DFT results

reaction Ni(CH2CHCH2)(Cp)* → Ni(Cp)* + CH2CHCH2* on Ni/Si-terminated NiSi(111) precovered with 2.6 N(CH3)2 per nm², surface cell area 1.16 nm²; harmonic transition-state theory on rev-vdW-DF2 (remark: this method missed its lab check on clean surfaces' barriers; the barrier may be too high, as the path starts above the reactants' lowest state; the layer rearranges into a higher form than its reference, and a lower one may exist; any barrier to entering the layer is left out; may be too fast, as any rise to the separated fragments isn't counted); log10 of the reaction probability per collision from the gas (300 °C, if the layer doesn't block it) -2.3
amorphous gallium zinc oxide with an atomic Ga:Zn ratio of 1:2, O atom (bonded to 1 Ga and 2 Zn; 2.85 Å from the defect) at an O vacancy holding one H (charge -1; as H on metal; the missing O was bonded to 1 Ga and 3 Zn; nearest metals Ga at 1.8 Å, Zn at 2.1 Å, Zn at 2.2 Å, Zn at 2.8 Å and Zn at 3.2 Å); r2SCAN meta-GGA (remark: such values missed their lab check; a learned potential made the glass; metals trap two of the electrons, and in HSE06 such forms are almost never as stable as charge +1); quadrupole coupling C_Q of ¹⁷O 5.71 MHz; field-gradient asymmetry η 0.32